Simulation summary

At the HISS level, N on O's site in amorphous InGaZnO4 of low density (5.24 g/cm³) (at an O site originally bonded to Ga at 1.86 Å, Ga at 1.90 Å, Zn at 2.03 Å, Zn at 2.27 Å) (remark: a learned potential made the glass; not checked against measurements, and a related check on crystals missed; a single hole may be bound too weakly; one site in one model; includes a lasting rearrangement of the glass) shows an effective correlation energy U of 0.55 eV.